Simulation summary

According to RPBE//r2SCAN+rVV10, the removal of one surface atom as Ge(g) on Ge(111):H (1 ML H on the top Ge atoms) after adsorption of 0.8 O per nm² (1.25 nm² cell) (remark: not checked against measurements; an upper bound) has a removal energy (at the easiest site found, with any ligands taken from the surface) of 5.02 eV.